First-principles data

According to SevenNet-0 (machine-learned potential), ZrRh6Al (space group P4/mmm) has an atomic volume of 15 Å^3/atom. At the r²SCAN level, Co₄Ag₃Al (space group Cm, #8) (ferromagnetic) shows an atomic volume of 14 Å^3/atom. At the HSE level, Ba2Zn2PAsO (space group Cm) shows an atomic volume of 22 Å^3/atom. According to r²SCAN, Ba2CdF6 (space group I4/mmm) has an atomic volume of 17 Å^3/atom. According to GGA-PBEsol, Mn₂FeAl₅ (space group Amm2, #38) has an atomic volume of 13 Å^3/atom. According to GGA-PBEsol, NbNi₂ (space group Fd-3m, #227) (-0.8% biaxial strain parallel to (001)) has an atomic volume of 12 Å^3/atom. According to LDA, Co₂NiSn (space group P4/mmm, #123) has an atomic volume of 12 Å^3/atom. At the MS-PBEl level, Al₂GaP₂As (space group I4mm, #107) (+1.5% biaxial strain parallel to (110)) shows an atomic volume of 17 Å^3/atom. According to rVV10, C₆F₈O₄ (space group P-1, #2) has an atomic volume of 12 Å^3/atom. At the PET-MAD-S 1.6 (machine-learned potential) level, Ru₂AgSn₄ (space group R-3m, #166) shows an atomic volume of 21 Å^3/atom. At the GGA-PBEsol level, Rh₃VAs₄ (space group Pm, #6) shows an atomic volume of 15 Å^3/atom. At the r²SCAN level, B1 NpS shows an atomic volume of 22 Å^3/atom.